Computed values

r²SCAN+rVV10 run on amorphous SrTiO3, reaction Sr-O + H2O → Sr-OH + H-O of one molecule with one Sr-O bond, at one 2.59 Å bond picked as typical, with the attacked Sr bonded to 7 O, and the leaving O to 1 Ti and 3 Sr at angles of 89°, 97° and 110° to the bond, before the molecule comes (remark: a learned potential made the glass) finished: Bader charge of the attacked Sr = 1.63 e, Bader charge of the leaving O = -1.30 e